Simulation summary

rev-vdW-DF2 predicts that Hf₂TiS₆ (No. 164) has a softest optical mode frequency at q = 0 (negative if unstable) of 31.90 cm⁻¹.
r2SCAN meta-GGA predicts that Sn6STe5 (P-3m1) has a softest optical mode frequency at q = 0 (negative if unstable) of -70.47 cm⁻¹.
PET-OMAD-S (machine-learned potential) gives AgAlSe₂ (No. 84) a softest optical mode frequency at q = 0 (negative if unstable) of 30.71 cm⁻¹.
r2SCAN meta-GGA gives Sc₂Ge (No. 194) a softest optical mode frequency at q = 0 (negative if unstable) of 119.7 cm⁻¹.
r2SCAN meta-GGA gives LaNiAs (No. 109) (same cell size and shape as LaPtAs) a softest optical mode frequency at q = 0 (negative if unstable) of 62.29 cm⁻¹.
HSE06 hybrid DFT predicts that L12 Pt₃Ag (No. 221) (+2% [110] uniaxial strain, lateral dimensions fixed) has a softest optical mode frequency at q = 0 (negative if unstable) of 117.3 cm⁻¹.
PET-OMat-S (machine-learned potential) gives PbMgC₂O₆ (No. 148) (same cell size and shape as BaMgC₂O₆) a softest optical mode frequency at q = 0 (negative if unstable) of 68.40 cm⁻¹.
r2SCAN meta-GGA gives YZn2Ga2 (I4/mmm) (at 1.5 GPa) a softest optical mode frequency at q = 0 (negative if unstable) of 79.01 cm⁻¹.